Computed values

When WFe (Cmmm) ([001] axis strained uniaxially by +2%) is calculated with TPSS, the magnetic moment is 0.00 μB per atom.